First-principles data

Calculations on rocksalt gallium nitride(0 0 1) surface [Fm-3m] (8.5 Å thick) with DFT (PBE) yield a VBM depth below vacuum of 4.68 eV. Experimentally, GaN (P63mc) has an ionisation energy of 7.5 eV (p-type; sum of electron affinity and band gap).
With r²SCAN+D3(BJ), we obtain for Ba-site Y in Ba4KOSb3 [Fmmm] (substituted fraction x = 1/16) (remark: doubtful: it includes the strain energy of another functional's geometry) a ΔE_sub of 0.41 eV.
Calculations on a two-dimensional crystal of 4H-tin disulfide [P6_3mc] (1L) with HSE06+D3(BJ) yield a VBM depth below vacuum of 7.36 eV. As measured, SnS2 (P-3m1) has an ionisation energy of 6.44 eV (single crystal, 300 K, slight surface contamination, possible band bending, XPS).
Calculations on the (010) surface of NiCu5 [Cmmm] (10.6 Å film) with DFT (PBEsol) yield a computed energy band gap of 0.00 eV.